We ran DFT-PBEsol on Σ3 (112)[1-10] symmetric tilt grain boundary of CsCl-structured NiAl with F in interstitial sites (1.24 solutes per nm² of boundary) (remark: not checked against measurements) and found that its segregation energy from the same sort of site in bulk NiAl (negative if bound) (most stable site) is -0.80 eV.